Task: estimate the ωB97X-D3(BJ) result for the transition state for the gas-phase abstraction reaction GeCl2 + SiCl3 → GeCl + SiCl4 (doublet path).
Answer: Ge-Cl distance (breaking bond) 2.46 Å, Mayer bond order (MBO) of the Ge–Cl bond being broken 0.52, Si-Cl distance (forming bond) 2.28 Å and MBO(Si···Cl) for the bond being formed 0.75